- cubic MnAu7 (Fm-3m, #225): r²SCAN density of states at the Fermi level 0.36 per eV per atom
- monoclinic Pu2Br2Cl3 (C2/m, #12): r2SCAN+U density of states at the Fermi level 0.88 per eV per atom